We ran B2GP-PLYP-D3(BJ)//ωB97X-D3(BJ) on the gas-phase dissociative ionization e⁻ + RuCpH(CO) → RuH(CO) + Cp⁺ + 2 e⁻ (remark: not checked against measurements) and found that its thermochemical threshold E_th(0 K) is 12.22 eV.

We ran harmonic transition-state theory on r2SCAN+rVV10//rev-vdW-DF2 on the reaction Al(iPr-amd)(C2H5)* → Al(C2H5)* + iPr-amd* on Al-terminated θ-CuAl2(001) (iPr-amd: N,N'-diisopropylacetamidinate) (remark: the same calculation in rev-vdW-DF2 missed its lab check on barriers; DFT didn't follow the whole path) and found that its log10 k_fwd (s⁻¹) at 200 °C is 1.9, its log10 k_fwd (s⁻¹) at 300 °C is 4.0, its log10 k_fwd (s⁻¹) at 400 °C is 5.5 and its log10 of the reverse rate coefficient in s⁻¹ per surface site at 300 °C, for unit coverages of the reacting species is 2.5.

We ran rev-vdW-DF2 on the reaction SiH3CH3* → CH3* + SiH3* on Si-terminated TiSi(210) (axes b < c < a) and found that its C-Si bond length in the transition state (breaking bond) is 2.27 Å, its transition-state imaginary-mode wavenumber with immobile slab atoms, sign dropped is 111 1/cm, its net charge on the adsorbate at the saddle point (Bader partitioning) is -0.67 e and its ΔZPE‡ (forward) is -0.06 eV.

We ran ωB97M-V without VV10//ωB97X-D3(BJ) on gaseous NbCl5(PH3) (name: pentachloro(phosphine)niobium) and found that its dipole moment is 3.53 D.

We ran ωB97M-V//r2SCAN+rVV10 on the reaction [C2H3O2]* + HfCl4 → Cl* + [C2H3O2]HfCl3 at a full inhibitor layer of acetic acid (bound by AcOH + OH* → C2H3O2* + H2O; 3.4 per nm²) on amorphous SiO2 with 4.1 OH/nm² (1.45 nm² periodic slab model) (remark: not checked against measurements; an unconfirmed saddle; one patch of a glass that a learned potential made; the slab has a lower form) and found that its energy of the transition state with respect to the separated reactants is -0.28 eV and its E_a from the adsorbed state is 1.16 eV.

When the reaction Si-O + NH3 → Si-NH2 + H-O of one molecule with one Si-O bond in amorphous SiOCN with 11% H (modelled as Si40O40N18C10H14) (at one 1.65 Å bond picked for a low transition state and for a low product, with the attacked Si bonded to 2 O and 2 N, and the leaving O to 2 Si at an angle of 134° to the bond, in the product) is calculated with r2SCAN+rVV10 (remark: the glass is a bond-switching model), the distance between the attacked Si and the leaving O is 3.04 Å, the distance from the molecule-derived N to the attacked Si site is 1.69 Å, the separation between the incoming molecule's N and the transferred H is 3.99 Å and the O(leaving)–H(transferred) distance is 0.97 Å.

When a Cr substitutional on Hf (CrHf) in baddeleyite-type HfO2 is calculated with HSE06 hybrid DFT (remark: this method missed its lab check on levels), the ZPL energy for electron capture by the 0 charge state is 4.22 eV, the lattice relaxation energy for electron capture by the 0 charge state is 1.20 eV, the mean phonon energy E_ph for capture of an electron by the 0 charge state is 79 meV, the Huang–Rhys factor (lower bound) for electron capture in the 0 charge state is 15.2, the classical barrier height E_b for radiationless electron capture at defect charge 0 is 1.89 eV and the PL band maximum ħω_max for radiative capture of a CBM electron in charge state 0 is 3.02 eV.

When the SiF(CH3)3* fragmentation step giving SiF(CH3)2* + CH3* on an Ru(0001) slab is calculated with harmonic transition-state theory on RPBE//rev-vdW-DF2 (remark: the reactant is unbound in this method, so this means little), the log10 k_fwd (s⁻¹) at 200 °C is -6.0, the log10 k_fwd (s⁻¹) at 300 °C is -3.2 and the log10 k_fwd (s⁻¹) at 400 °C is -1.2.